Computed values

With SG4, we obtain for As1 Ga1 (+1.2% uniaxial deformation along [111]) an energy relative to the unstrained structure of 1.208 meV atom⁻¹ and a tension-positive uniaxial stress of 1.536 GPa.
Calculations on MgIn2Se4 (I-42m) (+0.8% biaxial strain in the (110) plane) with r2SCAN yield an energy relative to the unstrained structure of 0.802 meV atom⁻¹ and a mean in-plane stress σ∥ (positive = tensile) of 0.554 GPa.
With PBEsol, we obtain for Nb1 Se4 Zr1 (I-4m2, #119) (-1.5% uniaxial deformation along [001]) an energy relative to the unstrained structure of 1.123 meV atom⁻¹ and a tension-positive uniaxial stress of -1.119 GPa.
Calculations on Cd3 Se2 Te3 Zn2 (Imm2, #44) (+2% equibiaxial strain in (010)) with PBEsol yield an energy relative to the unstrained structure of 5.769 meV atom⁻¹ and a mean in-plane stress σ∥ (positive = tensile) of 1.581 GPa.
Calculations on K2CdSnS4 (I-42m) (+1.5% biaxial strain in the (110) plane) with PET-MAD-S 1.6 (machine-learned potential) yield an energy relative to the unstrained structure of 2.162 meV atom⁻¹ and a mean in-plane stress σ∥ (positive = tensile) of 0.893 GPa.
Calculations on Ga1 Mg2 Si1 (Amm2, #38) (-2.25% uniaxial deformation along [100]) with SevenNet-l3i5 (machine-learned potential) yield an energy relative to the unstrained structure of 1.689 meV atom⁻¹ and a tension-positive uniaxial stress of -1.207 GPa.
With PBEsol, we obtain for hexagonal ZnS (+6.75% shear, axes [1-100] and [0001]) an energy relative to the unstrained structure of 7.759 meV atom⁻¹ and a stress in shear of 1.906 GPa.
With LDA, we obtain for N4 Si1 Sn1 Zn2 (I-4, #82) (+2% (001) biaxial strain, out-of-plane dimension fixed) an energy relative to the unstrained structure of 11.01 meV atom⁻¹ and a mean in-plane stress σ∥ (positive = tensile) of 7.396 GPa.
With PBEsol, we obtain for In2 O6 Ti1 Zn1 (R3, #146) (-3% uniaxial deformation along [0001]) an energy relative to the unstrained structure of 4.897 meV atom⁻¹ and a tension-positive uniaxial stress of -4.569 GPa.
Calculations on Sn5SSe3Te (R3m) (+0.75% uniaxial strain along [0001]) with r2SCAN yield an energy relative to the unstrained structure of 0.073 meV atom⁻¹ and a tension-positive uniaxial stress of 0.163 GPa.
With r2SCAN, we obtain for Cs1 Cu1 Se1 (Cmcm, #63) (+2.4% uniaxial deformation along [100]) an energy relative to the unstrained structure of 1.142 meV atom⁻¹ and a tension-positive uniaxial stress of 0.418 GPa.
With r2SCAN, we obtain for F1 H2 K2 Na1 (Cm, #8) (+2.4% (001) biaxial strain, out-of-plane dimension fixed) an energy relative to the unstrained structure of 3.302 meV atom⁻¹ and a mean in-plane stress σ∥ (positive = tensile) of 1.135 GPa.
With MACE-MPA-0 (machine-learned potential), we obtain for GaSnSb (P-3m1) (+3% uniaxial strain along [1-100]) an energy relative to the unstrained structure of 3.734 meV atom⁻¹ and a tension-positive uniaxial stress of 1.242 GPa.
Calculations on orthorhombic WO₃ (Pbcn, #60) (+0.5% uniaxial deformation along [100]) with CHGNet 0.3.0 (machine-learned potential) yield an energy relative to the unstrained structure of 0.387 meV atom⁻¹ and a tension-positive uniaxial stress of 1.167 GPa.
Calculations on C1 Hf6 N1 O1 (P312, #149) (-1.5% uniaxial deformation along [1-100]) with PET-OMAD-S (machine-learned potential) yield an energy relative to the unstrained structure of 2.770 meV atom⁻¹ and a tension-positive uniaxial stress of -3.885 GPa.
Calculations on Al1 Ga1 O8 Sb2 (P2, #3) (-0.5% equibiaxial strain in (001)) with r2SCAN+rVV10 yield an energy relative to the unstrained structure of 0.651 meV atom⁻¹ and a mean in-plane stress σ∥ (positive = tensile) of -2.063 GPa.
Calculations on Ag4 Te4 Ti1 (I-42m, #121) (-3% equibiaxial strain in (110)) with BLYP yield an energy relative to the unstrained structure of 9.630 meV atom⁻¹ and a mean in-plane stress σ∥ (positive = tensile) of -1.630 GPa.
Calculations on C1 Si1 Ti2 (P4/mmm, #123) (-0.5% uniaxial deformation along [100]) with SevenNet-l3i5 (machine-learned potential) yield an energy relative to the unstrained structure of 0.139 meV atom⁻¹ and a tension-positive uniaxial stress of -0.651 GPa.
With PBEsol, we obtain for Al3 As3 Ga1 P1 (Amm2, #38) (+1.5% equibiaxial strain in (001)) an energy relative to the unstrained structure of 3.369 meV atom⁻¹ and a mean in-plane stress σ∥ (positive = tensile) of 1.625 GPa.
With PET-OMat-S (machine-learned potential), we obtain for Cd2Hg2ZnSe5 (R3m) (+2.4% biaxial strain in the (10-10) plane, other dimensions held) an energy relative to the unstrained structure of 10.18 meV atom⁻¹ and a mean in-plane stress σ∥ (positive = tensile) of 2.216 GPa.
With PET-OMAD-S+D3(BJ) (machine-learned potential), we obtain for ordered As₂Se₁.₅Te₁.₅ (Cm, #8) (-3% equibiaxial strain in (100)) an energy relative to the unstrained structure of 10.99 meV atom⁻¹ and a mean in-plane stress σ∥ (positive = tensile) of -2.531 GPa.
Calculations on GaAl3N3As (P3m1) (-1.6% biaxial strain in the (0001) plane) with LDA (remark: doubtful) yield an energy relative to the unstrained structure of 5.156 meV atom⁻¹.
Calculations on ordered Sn₀.₅Ge₀.₅ (P-3m1, #164) (+1.6% equibiaxial strain in (0001)) with GFN1-xTB (tight binding) yield an energy relative to the unstrained structure of 3.810 meV atom⁻¹ and a mean in-plane stress σ∥ (positive = tensile) of 1.359 GPa.
With CHGNet 0.3.0+D3(BJ) (machine-learned potential), we obtain for LiSO3F (C2/m) (-0.75% biaxial strain in the (001) plane) an energy relative to the unstrained structure of 0.188 meV atom⁻¹ and a mean in-plane stress σ∥ (positive = tensile) of -0.324 GPa.